First-principles data

| Compound | Symmetry | System | Method | Remark | Segregation energy per Ti atom from the bulk to the relaxed fracture surface (negative for an embrittler) [eV] | Relative change in relaxed cleavage energy compared with the pristine crystal [%] | Ideal work of separation to form two relaxed surfaces [J m-2] |
|---|---|---|---|---|---|---|---|
| MoSi2 | I4/mmm, tetragonal | brittle cleavage along a (001) sheet of Ti solutes occupying Mo lattice sites, C11b-type structure, Ti coverage 2.44 nm⁻² (1 per 4 in-plane primitive cells), neutral supercell, cut across a 1.33 Å interplanar gap, both faces Si-terminated | RPBE on rescaled r2SCAN geometries | not checked against measurements | -0.78 | -6.9 | 4.05 |